DFT results

When LaRh2 [Fd-3m] (constrained to the YRh2 lattice) is calculated with r2SCAN meta-GGA (remark: doubtful), the mean density of states in a window of roughly ±0.2 eV centred on EF is 0.406 states/eV per atom. We ran DFT (PBEsol) on SrBaRu2O6 [P4/mmm] (remark: doubtful) and found that its mean density of states in a window of roughly ±0.2 eV centred on EF is 0.520 states/eV per atom and its highest spin magnetic moment among all atomic sites is 1.148 μ_B.